Calculated properties

Crystal & Case & Functional & Remark & Result \\
\hline
β-Si3N4(0001) with 6.0 OH and 6.0 NH per nm² & etch step (*N)2(*NH)SiF + HF(g) → (*N)(*NH)SiF2 + *NH (HF breaking the Si-N back bond (to *N), with a neighbouring group of the surface as the proton's relay), 1.50 nm² cell & transition-state theory on r²SCAN+rVV10 & this method missed its lab check on barriers; a higher saddle may lie on the way; a lower path may exist; the surface is metastable, as it has a lower form & log base 10 of the number of barrier crossings per second per open site from the gas at 25 °C and 1 Torr -24.8; log base 10 of the number of barrier crossings per second per open site from the gas at 250 °C and 1 Torr -13.0; log base 10 of the number of barrier crossings per second per open site from the gas at 600 °C and 1 Torr -6.6; log₁₀[k(25 °C)/s⁻¹] for reaction from the adsorbed complex -24.6; log₁₀[k(250 °C)/s⁻¹] for reaction from the adsorbed complex -8.6; log₁₀[k(600 °C)/s⁻¹] for reaction from the adsorbed complex -0.1 \\
β phase of the clean GaAs(001)-c(4×4) surface & reaction In(CH3)3(g) → In(CH3)2* + CH3* (dissociative adsorption) at the two atoms of one dimer (bare As and bare As), dimer at the centre of its block, simulation cell of 1.28 nm² & transition-state theory on RPBE//r²SCAN+rVV10 & r2SCAN+rVV10 missed its lab check on barriers & decadic logarithm of the rate per available site in 1/s, from the gas phase over the barrier, at 1 Torr and 400 °C -12.7; decadic logarithm of the rate per available site in 1/s, from the gas phase over the barrier, at 1 Torr and 550 °C -10.4; decadic logarithm of the rate per available site in 1/s, from the gas phase over the barrier, at 1 Torr and 700 °C -8.7 \\
hydroxylated α-cristobalite SiO2(101) (single silanols, 4.9 OH/nm²) & reaction La-O-H* + InMe3 → La-O-InMe2* + CH4 (next cycle's ligand exchange; following O-H* + LaCp3 → O-La(C5H5)2* + CpH and then O-La(C5H5)2* + H2O → O-La(C5H5)(OH)* + CpH and then O-La(C5H5)(OH)* + H2O → O-La(OH)2* + CpH; the grafted La is bonded to two O and two OH of the surface), lateral cell size 1.63 nm² & transition-state theory on RPBE//r²SCAN+rVV10 & r2SCAN+rVV10 missed its lab check on barriers; a higher saddle may lie on the way; the reference surface relaxed to a lower form; the starting fragment isn't quite the equation's & decadic logarithm of the rate of passage over the barrier (s⁻¹ per empty site) starting from gas at 1 Torr and 200 °C -5.4; decadic logarithm of the rate of passage over the barrier (s⁻¹ per empty site) starting from gas at 1 Torr and 300 °C -4.4; decadic logarithm of the rate of passage over the barrier (s⁻¹ per empty site) starting from gas at 1 Torr and 400 °C -3.7 \\
Si(100)-(2×1), with one H on each dimer atom & etch step (*Si)2(*SiH)Si• + SF4(g) → (*Si)2(*SiH)SiF + SF3(g) (the dangling bond taking F from SF4), 1.18 nm² cell & transition-state theory on HSE06-D3(BJ)//r²SCAN+rVV10 with a CCSD(T) cluster correction & this method missed its lab check on barriers; semilocal DFT tends to lower or remove radicals' barriers & log base 10 of the number of barrier crossings per second per open site from the gas at 25 °C and 1 Torr -4.2; log base 10 of the number of barrier crossings per second per open site from the gas at 250 °C and 1 Torr -1.7; log base 10 of the number of barrier crossings per second per open site from the gas at 600 °C and 1 Torr -0.1; log₁₀[k(25 °C)/s⁻¹] for reaction from the adsorbed complex 3.4; log₁₀[k(250 °C)/s⁻¹] for reaction from the adsorbed complex 7.6; log₁₀[k(600 °C)/s⁻¹] for reaction from the adsorbed complex 9.9 \\
Ge(111) with a monolayer of H (one on each outermost Ge atom) & etch step (*Ge)Ge(OH)3 + H2O(g) → *GeH + Ge(OH)4(g) (H2O breaking the last Ge-Ge back bond; once the site has reacted with 2 H2O), 1.25 nm² slab model & transition-state theory on rev-vdW-DF2//r²SCAN+rVV10 & r2SCAN+rVV10 missed its lab check on barriers & log base 10 of the number of barrier crossings per second per open site from the gas at 25 °C and 1 Torr -17.1; log base 10 of the number of barrier crossings per second per open site from the gas at 250 °C and 1 Torr -9.0; log base 10 of the number of barrier crossings per second per open site from the gas at 600 °C and 1 Torr -4.6; log₁₀[k(25 °C)/s⁻¹] for reaction from the adsorbed complex -13.5; log₁₀[k(250 °C)/s⁻¹] for reaction from the adsorbed complex -2.6; log₁₀[k(600 °C)/s⁻¹] for reaction from the adsorbed complex 3.1 \\
H-covered InN(0001) & reaction Al(CH3)3(g) + H* → Al(CH3)2* + CH4(g) (exchange with a surface group; the molecule's C atom bonds to the surface group's H atom, and the rest of the molecule stays on the surface) at a surface In atom, H on three top atoms in four, 1.30 nm² cell & transition-state theory on HSE06-D3(BJ)//r²SCAN+rVV10 & not checked against measurements; a carrier lies partly on the slab's underside; the barrier may be largely the molecule's release from another site & decadic logarithm of the rate per available site in 1/s, from the gas phase over the barrier, at 1 Torr and 400 °C -0.4; decadic logarithm of the rate per available site in 1/s, from the gas phase over the barrier, at 1 Torr and 550 °C -0.3; decadic logarithm of the rate per available site in 1/s, from the gas phase over the barrier, at 1 Torr and 700 °C -0.3; lg(k/s⁻¹), adsorbed state → TS, at 400 °C 3.2; lg(k/s⁻¹), adsorbed state → TS, at 550 °C 4.9; lg(k/s⁻¹), adsorbed state → TS, at 700 °C 6.0 \\
Ge(001)-(2×1):H & reaction GeH4(g) + H* → GeH3* + H2(g) (exchange with a surface group; the molecule's Ge atom gives one of its own H atoms to the leaving group, and takes the surface's) at a surface Sn atom next to Ge, lateral cell area of 2.56 nm² & transition-state theory on r²SCAN+rVV10 & not checked against measurements & decadic logarithm of the rate per available site in 1/s, from the gas phase over the barrier, at 1 Torr and 300 °C -11.7; decadic logarithm of the rate per available site in 1/s, from the gas phase over the barrier, at 1 Torr and 400 °C -9.2; decadic logarithm of the rate per available site in 1/s, from the gas phase over the barrier, at 1 Torr and 500 °C -7.3; lg(k/s⁻¹), adsorbed state → TS, at 300 °C -4.0; lg(k/s⁻¹), adsorbed state → TS, at 400 °C -1.4 \\
amorphous Si2N2O with 1.7 NH2, 3.4 OH and 3.4 NH per nm² & reaction NH2* + MeOH → OMe* + NH3 (surface group's replacement), lateral cell size 1.18 nm² & transition-state theory on rev-vdW-DF2//r²SCAN+rVV10 & not checked against measurements; its edge-sharing tetrahedra may be unusually reactive; one patch of a glass that a learned potential made & decadic logarithm of the rate of passage over the barrier (s⁻¹ per empty site) starting from gas at 1 Torr and 100 °C -2.7; decadic logarithm of the rate of passage over the barrier (s⁻¹ per empty site) starting from gas at 1 Torr and 200 °C -1.9; decadic logarithm of the rate of passage over the barrier (s⁻¹ per empty site) starting from gas at 1 Torr and 300 °C -1.4; decadic logarithm of the rate of passage over the barrier (s⁻¹ per empty site) starting from gas at 1 Torr and 400 °C -1.0 \\